Computed values

formula; system; theory; remark; polar exit angle θf of scattered H, measured from the normal [deg]; deflection angle of the reflected H from its incoming direction [deg]
rearranged NH2/NH-functionalized a-Si3N4 surface; one impact of a neutral 5 eV H atom, incident along the normal, on a line that passes 1.12 Å from N 4.2 Å below the top and 0.41 Å from Si 5.2 Å below the top, slab at 0 K; r2SCAN molecular dynamics; "not checked against measurements; one trajectory, not a mean; a learned potential made the glass"; 31; 149